{"formula": "Mg2Zn2Se3S", "sg": "No. 7", "xc": "GGA-PBEsol", "static dielectric constant ε0": 8.4}